Calculated properties

Within HSEsol, ZnBaOTe in P3m1 is found to have a net magnetization of 0.00 μ_B/atom. Experimentally, CuI (F-43m) has a cohesive energy of 123 kcal/mol, or 2.67 eV per atom. Experimentally, CuI (marshite, F-43m) has a density of 5.63 g/cm³. Within r2SCAN, CuI in P-3m1 is found to have a density ρ of 5.71 g/cm^3, a signed distance to the hull of all other phases (positive above) of 14 meV/atom and an E_coh per atom of 2.78 eV/atom. Within r2SCAN, Sn5GaNa in C2 is found to have an enthalpy of formation of -0.09 eV/atom. CrV2P3 in P6_322 was studied in PBEsol, where its volume equals 12.5 Å3/atom. Within HSE06, on the structure from r2SCAN+rVV10, La2BaS4 in I-42d is found to have an ε_∞ (HSE06) of 6.28. Within r2SCAN+rVV10, RhPS in P213 is found to have a net magnetization of 0.00 μ_B/atom. When Tl2S (R-3) is measured, the band gap is 1.0 eV (approximate). Within HSE06, Tl2S in P31m is found to have a calculated smallest direct gap of 1.61 eV. HgPd2Sr in Fm-3m was studied in r2SCAN, where its enthalpy of formation equals -0.42 eV/atom. Within r2SCAN+rVV10, Li2PtSe2 in Immm is found to have a volume of 20.8 Å3/atom. Within r2SCAN, beta-Cu2P2O7 is found to have a mean binding energy of lithium atoms occupying interstitial voids of 2.78 eV/atom, a relative volume change on filling with lithium of 19.9 %, a mean lithium intercalation potential of 2.78 V, an inserted Li per f.u. of 1 and a ΔE vs. competing phases (Li-filled host) of 54 meV/atom. Experimentally, CdO2H2 (P-3m1) has a density of 4.79 g/cm³ (hexagonal). Within r2SCAN+D3, beta-CdO2H2 is found to have a density ρ of 4.99 g/cm^3 and a signed distance to the hull of all other phases (positive above) of -23 meV/atom. BiZnK in P6_3/mmc was studied in r2SCAN+rVV10, where its density ρ equals 5.32 g/cm^3, its signed distance to the hull of all other phases (positive above) equals -29 meV/atom, its E_coh per atom equals 2.08 eV/atom and its total DOS at the Fermi energy equals 0.015 per eV per atom.